According to r²SCAN+U, BaCo<sub>2</sub>(PO<sub>4</sub>)<sub>2</sub> (R-3, No. 148) has a Δa/a (%) per 1% ΔV/V of 0.13 and a percent change in lattice parameter c per 1% change in volume of 0.75.
According to r²SCAN+rVV10, InF (P4/nmm, No. 129) has a nearest-neighbour In–F distance of 2.41 Å.
At the r2SCAN meta-GGA level, K<sub>2</sub>Mg<sub>2</sub>Si<sub>2</sub>O<sub>7</sub> (P-31m, No. 162) shows a mean onsite force constant of the potassium atoms of 76 N/m, a mean onsite force constant of the magnesium atoms of 155 N/m, a mean onsite force constant of the silicon atoms of 706 N/m and a mean onsite force constant of the oxygen atoms of 284 N/m.
According to r2SCAN meta-GGA, AlMnLa$_{3}$S$_{7}$ (P6$_{3}$) (600 K) has a 50% quantile of the κ<sub>L</sub>-weighted phonon frequency distribution for a 100 nm grain size of 40 1/cm and a 90% quantile of the κ<sub>L</sub>-weighted phonon frequency distribution for a 100 nm grain size of 118 1/cm.
At the HSE06 with spin–orbit coupling level, holes in γ-SnF<sub>2</sub> (P4<sub>1</sub>2<sub>1</sub>2, No. 92) shows a thermopower S with 1e+18 carriers/cm³ at 300 K of 525 uV/K, a thermopower S with 1e+19 carriers/cm³ at 300 K of 329 uV/K, a thermopower S with 1e+20 carriers/cm³ at 300 K of 148 uV/K and a thermopower S with 1e+21 carriers/cm³ at 300 K of 43 uV/K.
At the r²SCAN with spin–orbit coupling level, holes in In<sub>3</sub>AlN<sub>4</sub> (Cm, No. 8) (remark: The undoped crystal's own electrons and holes change the coefficient by 10 μV/K or more up to 10¹⁹ per cm³ at 900 K, and the second set's often at heavier doping and lower temperature too. Those values, of which some even have their sign reversed, hang on the gap, and on giving electrons and holes the same relaxation time. r2SCAN usually makes a gap too narrow. HSE06 gives these bands a gap of 1.42 eV) shows a thermopower S with 1e+18 carriers/cm³ at 600 K of 665 uV/K, a thermopower S with 1e+19 carriers/cm³ at 600 K of 474 uV/K, a thermopower S with 1e+20 carriers/cm³ at 600 K of 289 uV/K and a thermopower S with 1e+21 carriers/cm³ at 600 K of 154 uV/K.
According to r2SCAN meta-GGA, ferroelectric NaNO<sub>2</sub> has an O rms displacement from equilibrium along a, ⟨u_a²⟩^(1/2), at 298 K of 0.181 Å, an rms displacement of O along the b axis at 298 K of 0.124 Å and a root mean square atomic displacement (O, ∥ c, 298 K) of 0.153 Å.
At the r²SCAN+U level, BiCoRuO<sub>6</sub> (P312, No. 149) shows an rms vibrational amplitude of bismuth along a single axis at T = 0 K of 0.031 Å, an rms vibrational amplitude of cobalt along a single axis at T = 0 K of 0.035 Å, an rms vibrational amplitude of ruthenium along a single axis at T = 0 K of 0.030 Å and an rms vibrational amplitude of oxygen along a single axis at T = 0 K of 0.056 Å.
At the r²SCAN+rVV10 and r²SCAN level, NaSnP (P6<sub>3</sub>mc, No. 186) shows a maximum thickness-shear-mode (TSM) coupling coefficient k² of 3.3 %, a maximum e<sub>31</sub>,f of 0.22 C/m² and a maximum piezoelectric energy-harvesting figure of merit (FOM) of 0.47 GPa.
At the r²SCAN+U level, Sr<sub>4</sub>CrMoO<sub>8</sub> (C2/m, No. 12) (300 K) shows a frequency ω at which the normalized cumulative κ<sub>L</sub> reaches 50% of 70 1/cm and a frequency ω at which the normalized cumulative κ<sub>L</sub> reaches 90% of 338 1/cm.
According to r²SCAN with spin–orbit coupling, conduction electrons in La<sub>3</sub>BiO<sub>7</sub> (Cmcm, No. 63) has a maximum S²σ/τ at 300 K of 3.6 ×10¹⁰ W/(m K² s), a maximum S²σ/τ at 600 K of 9.4 ×10¹⁰ W/(m K² s) and a maximum S²σ/τ at 900 K of 16 ×10¹⁰ W/(m K² s).
At the r2SCAN meta-GGA level, Ag<sub>5</sub>CuF<sub>8</sub> (I-4, No. 82) shows an ω<sub>max</sub> of 467 1/cm, an ω<sub>LO</sub>,max at Γ of 467 1/cm, a mean vibrational frequency of 179 1/cm, a θ<sub>D</sub> (from mean phonon frequency) of 343 K, a maximum phonon gap of 45 1/cm and a zero-point energy (ZPE) of 33.3 meV atom⁻¹.